Calculated properties

orthorhombic YCo2In (space group Pmma, no. 51), single Co ↔ In site swap, charge: 0 by r2SCAN meta-GGA -> defect formation energy E_form of a closely spaced antisite pair 1.23 eV
CaSe2O5 (space group Pbca), interstitial O by HSE06 hybrid DFT -> (+1/0) CTL above the VBM 1.05 eV, (+1/0) CTL below the CBM 3.85 eV, (0/-1) CTL above the VBM 1.71 eV, (0/-1) CTL below the CBM 3.19 eV, (-1/-2) CTL above the VBM 2.03 eV, (-1/-2) CTL below the CBM 2.87 eV
Zr3Co (space group Cmcm), (021) surface, ending in Zr over ZrCo by r2SCAN meta-GGA -> μ_loc (topmost Co atoms) 0.04 μB
monoclinic Ba5SiO4Br6 (space group C2/c, no. 15) by r2SCAN+rVV10 -> formation energy per atom -2.90 eV atom⁻¹
orthorhombic GeS (space group Pmma, no. 51), (103)-oriented surface, S-terminated, with Ge, S and Ge beneath by r2SCAN+rVV10 -> outward relaxation of surface S atoms relative to the slab center -0.25 Å
orthorhombic TiGeSi (space group Cmcm, no. 63), (001)-oriented surface, TiGeSi-terminated, with TiGeSi beneath by r2SCAN meta-GGA -> mean tensile surface stress (τ11 + τ22)/2 2.5 N/m
Be2Sn2As3P (space group C2), O on P's site by HSE06 hybrid DFT (remark: further charges may be stable) -> (+1/-1) CTL above the VBM 0.27 eV, (+1/-1) CTL below the CBM 1.09 eV, (-1/-2) CTL above the VBM 1.25 eV, (-1/-2) CTL below the CBM 0.11 eV
NaSr3TaO6 (space group R-3c), (11-20) surface, ending in 2 Sr over 2 O by r2SCAN meta-GGA -> E_surf 1.00 J/m2